Calculated properties

Crystal & Symmetry & Method & EFG tensor eigenvalue V$_{zz}$ for Sn [×10²¹ V/m²] & Quadrupole asymmetry parameter for tin \\
\hline
cadmium nickel tin oxide (CdNiSnO$_{4}$) & Imma, no. 74 & r²SCAN+U & -11.3 & 0.74 \\